compound  space group  functional  V/N [Å^3/atom]
CoCdSb4  P21/c, No. 14  WC  23